DFT results

Within optB88-vdW//rev-vdW-DF2, the reaction H2* → 2 H* on Si-terminated C49-TiSi2(021) (axes a < c < b) (remark: the same calculation in rev-vdW-DF2 missed its lab check; DFT didn't follow the whole path) is found to have an activation barrier from the adsorbed reactant of 0.20 eV and an energy of the transition state relative to the gas-phase reactant of 0.13 eV.
Within r²SCAN on r²SCAN+rVV10 geometries, a surface Ir atom (bonded to 9 Ir, and to O of the adsorbate; level with the adsorbate-free surface's top heavy atom; one of 2 alike) beside intact adsorbed W(CO)6 on uncovered (111) face of iridium (at a coverage of 0.98/nm²) (remark: at best metastable, as a reacted form is lower) is found to have a Bader charge of Ir (ground state) of 0.14 e and a Bader charge of Ir (with the core hole, counting its charge) of -0.03 e.
Within PBEsol, the Mg(In) defect in zinc indium gallium oxide ZnInGaO4 in R3m (ordered structure, +1 charge state) is found to have a distance from Mg to O (the 6th nearest O) of 2.18 Å and a stretching force constant between Mg and O (the 6th nearest O) of 0.4 eV/Å².
A C atom (in C4H10Al; bonded to 2 H, C and Al; one of 2 alike) of reacted AlEt3 (split into C4H10Al (on O) and C2H5 (on Si)) on amorphous SiO2 with a surface Si-CH3 density of 4.1 nm⁻² (at a coverage of 0.69/nm²) was studied in HSE06 ΔSCF on r²SCAN+rVV10 geometries (remark: its lab check passed, but had no case like this; one small patch, and a learned potential made the glass; other products may be lower), where its core-level C 1s binding energy (from the vacuum level of the adsorbate-free surface, calibrated to one measured line) equals 289.17 eV.
the Si-N cleavage reaction in silicon nitride wet etching by aqueous HF2⁻ (model cluster SiF3-N(SiH3)2) (3 additional explicit H₂O, etchant at 1 mol L⁻¹, associative reaction path) was studied in ωB97M-V/C-PCM//B3LYP-D4 (remark: this method missed its lab check), where its Gibbs energy of the fourth transition state relative to the separated reactants (Si-N breaks, 25 °C) equals -42.2 kJ/mol and its Gibbs energy of the product complex relative to the separated reactants (25 °C) equals -74.6 kJ/mol.
Within optB88-vdW//r²SCAN+rVV10, the reaction [C4H7O]* + Ru(chd)(CO)3 → [C4H7O]Ru(chd)(CO)2* + CO (Ru(chd)(CO)3 = tricarbonyl(1,3-cyclohexadiene)ruthenium) at a full inhibitor layer of butanal (bound by butanal → C4H7O* + ½ H2; 3.8 per nm²) on clean (0001) facet of Ru (slab cell with a surface area of 1.57 nm²) (remark: not checked against measurements) is found to have a reaction energy (from the separated reactants to the adsorbed products) of 0.99 eV and a reaction energy (from the separated reactants to the separated products) of 1.00 eV.
A Zn atom (neighbours O at 1.98, 1.98 and 2.06 Å; H at 1.64 Å; nearest metal Zn at 2.88 Å; 1.64 Å from the defect) at an O vacancy holding two H (charge 0; as two H on metals; the missing O was bonded to 1 In and 3 Zn; nearest metals Zn at 2.1 Å, Zn at 2.1 Å, Zn at 2.3 Å, In at 2.3 Å and Zn at 3.2 Å) in non-crystalline In-Zn oxide of metal composition In:Zn = 1:3 was studied in LAK ΔSCF on r²SCAN geometries (remark: not checked against measurements; a learned potential made the glass), where its core-level Zn 2p binding-energy shift (relative to its element's mean in the defect-free film) equals 0.35 eV.
CH on CHC-precovered Rh(111) (4.0 CHC/nm²) (lateral cell area: 1.01 nm²) was studied in RPBE//rev-vdW-DF2 (remark: the same calculation in rev-vdW-DF2 missed its lab check on clean surfaces; the surface itself rearranges), where its formation energy (against CH4(g) and H2(g)) equals 1.00 eV and its change in adsorption energy from the clean surface (positive if weaker) equals -0.02 eV.